SrGa2O4 (space group P21) was studied in r2SCAN meta-GGA, where its bulk modulus B equals 73 GPa.
Within r²SCAN+rVV10, triclinic C4H22Cl3O10Pr (space group No. 2) is found to have an occupation n_2p per O atom of 4.9, a DOS-weighted average of E − E_VBM over occupied O 2p states of -3.87 eV, an occupation n_3p per Cl atom of 5.6 and a DOS-weighted average of E − E_VBM over occupied Cl 3p states of -0.80 eV.
tetragonal Ga3AuBa2Ge4 (space group No. 115) was studied in r2SCAN meta-GGA, where its imaginary part of the interband dielectric function at 3 eV equals 17 and its imaginary part of the interband dielectric function at 5 eV equals 6.9.
C12H21NO (space group P21) was studied in r²SCAN+rVV10, where its C44 equals 8.6 GPa, its C55 equals 6.6 GPa, its C66 equals 9.6 GPa, its C15 equals 0.7 GPa, its C25 equals 2.2 GPa and its C35 equals 1.9 GPa.
Within r²SCAN+rVV10, tetragonal CrCu2Te4 (space group No. 121) is found to have a mean net atomic charge of Cu from Bader analysis of 0.13 e, a mean net atomic charge of Cr from Bader analysis of 0.89 e and a mean net atomic charge of Te from Bader analysis of -0.29 e.
Within r2SCAN meta-GGA, tetragonal Al2GaPtLa (space group No. 107) is found to have a volume per atom of 20.1 Å3/atom.
Within r2SCAN meta-GGA, orthorhombic Al2Ga8NiLa3 (space group No. 47) is found to have a mean imaginary part of the interband dielectric function from 800 to 2500 nm of 30.
Within r²SCAN+rVV10, monoclinic Cu2NaCs2Cl6 (space group No. 12) is found to have an E_f of -1.58 eV per atom.